First-principles data

We ran DLPNO-CCSD(T)/CBS//B3LYP-D4 plus ωB97M-V/SMD solvation on HF + Si₂H₆ → SiH₃F + SiH₄ (in water) (undissociated molecules at 1 mol/L in pure water, no explicit solvent) (remark: checked against only a few measurements; the continuum hydrates HF too weakly) and found that its Gibbs free energy change for the reaction at 25 °C is -111.1 kJ mol⁻¹.
We ran r2SCAN-D4/SMD//B3LYP-D4 on the aqueous reaction HF + H13FSi9 (SMILES F[Si]12[SiH2][SiH]3[SiH2][SiH]([SiH2][SiH]1[SiH2]3)[SiH2]2) → H14F2Si9 (SMILES F[Si]1(F)[SiH2][SiH]2[SiH2][SiH2][SiH2][SiH]([SiH2]2)[SiH2]1) (undissociated molecules at 1 mol/L in pure water, no explicit solvent) (remark: checked against only a few measurements; the continuum hydrates HF too weakly) and found that its Gibbs free energy change for the reaction at 25 °C is -103.6 kJ mol⁻¹.
When the aqueous reaction SiF(CH2SiH3)3 + H2O → SiH3(CH3) + SiF(OH)(CH2SiH3)2 (undissociated molecules at 1 mol/L in pure water, no explicit solvent) is calculated with ωB97M-V/SMD//B3LYP-D4 (remark: checked against only a few measurements), the Gibbs free energy change for the reaction at 25 °C is -97.0 kJ mol⁻¹ and the Δ_rE (electronic) is -81.1 kJ mol⁻¹.
When CH₃C(O)OOH + SiH(OSiH₃)₃ → CH₃COOH + Si(OH)(OSiH₃)₃ (in water) (undissociated molecules at 1 mol/L in pure water, no explicit solvent) is calculated with r2SCAN-D4/SMD//B3LYP-D4 (remark: checked against only a few measurements), the Gibbs free energy change for the reaction at 25 °C is -435.1 kJ mol⁻¹.
We ran r2SCAN-D4/SMD//B3LYP-D4 on the aqueous reaction H2SO4 + Ga(OH)2(AsH2)(H2O) → S(O)2(OH)(OGa(OH)2(H2O)) + AsH3 (undissociated molecules at 1 mol/L in pure water, no explicit solvent) (remark: checked against only a few measurements) and found that its Gibbs free energy change for the reaction at 25 °C is -57.8 kJ mol⁻¹.
We ran r2SCAN-D4/SMD//B3LYP-D4 on H₂O₂ + SiH(GeH₃)₂(SiH₃) → H₂O + SiH(GeH₃)(SiH₃)(OGeH₃) (in water) (undissociated molecules at 1 mol/L in pure water, no explicit solvent) (remark: checked against only a few measurements) and found that its Gibbs free energy change for the reaction at 25 °C is -395.7 kJ mol⁻¹.
We ran PBE0-D3(BJ)/SMD//B3LYP-D4 on HCl + GeH₂(GeH₃)₂ → GeHCl(GeH₃)₂ + H₂ (in water) (undissociated molecules at 1 mol/L in pure water, no explicit solvent) (remark: checked against only a few measurements) and found that its Gibbs free energy change for the reaction at 25 °C is -49.4 kJ mol⁻¹.
We ran DLPNO-CCSD(T)/CBS//B3LYP-D4 plus ωB97M-V/SMD solvation on CH₃C(O)OOH + Ge(OH)₃(SiH₃) → CH₃COOH + Ge(OH)₃(OSiH₃) (in water) (undissociated molecules at 1 mol/L in pure water, no explicit solvent) (remark: checked against only a few measurements) and found that its Gibbs free energy change for the reaction at 25 °C is -455.0 kJ mol⁻¹.
We ran ωB97M-V/SMD//B3LYP-D4 on Si(OH)₃(CH₃) + S(O)₂(OH)(OOH) → Si(OH)₃(OCH₃) + H₂SO₄ (in water) (undissociated molecules at 1 mol/L in pure water, no explicit solvent) (remark: checked against only a few measurements) and found that its Gibbs free energy change for the reaction at 25 °C is -348.9 kJ mol⁻¹ and its Δ_rE (electronic) is -355.8 kJ mol⁻¹.
We ran LC-ωPBE-D3(BJ)/SMD//B3LYP-D4 on the aqueous reaction H3PO4 + Ti(OH)3(OTi(OH)3) → Ti(OH)3(OP(O)(OH)2) + Ti(OH)4 (undissociated molecules at 1 mol/L in pure water, no explicit solvent) (remark: checked against only a few measurements) and found that its Gibbs free energy change for the reaction at 25 °C is -2.8 kJ mol⁻¹.
We ran r2SCAN-D4/SMD//B3LYP-D4 on HCl(aq) + Y(OH)₂(OHf(OH)₃)(H₂O)(aq) → HfCl(OH)₃(aq) + Y(OH)₃(H₂O)(aq) (undissociated molecules at 1 mol/L in pure water, no explicit solvent) (remark: checked against only a few measurements) and found that its Gibbs free energy change for the reaction at 25 °C is -28.4 kJ mol⁻¹.
We ran PBE0-D3(BJ)/SMD//B3LYP-D4 on HCl(aq) + Al(OH)₂(OAlF(OH)(H₂O))(H₂O)(aq) → AlFCl(OH)(H₂O)(aq) + Al(OH)₃(H₂O)(aq) (undissociated molecules at 1 mol/L in pure water, no explicit solvent) (remark: checked against only a few measurements) and found that its Gibbs free energy change for the reaction at 25 °C is 4.4 kJ mol⁻¹.